Calculated properties

C6H12Se2 (P-1); rVV10 (remark: doubtful); hole effective mass (harmonic mean over directions) 3.704 m0
rhombohedral NaDyO₂ (R-3m, no. 166); HSE06 hybrid DFT; maximum spin magnetic moment on a single atom 4.879 μB
Hf2C (P-3m1); HSE06 hybrid DFT; computed energy band gap 0.00 eV
C10Br8N2 (P21/c), at 1 GPa; DFT-LDA; electron effective mass m* 1.50 m0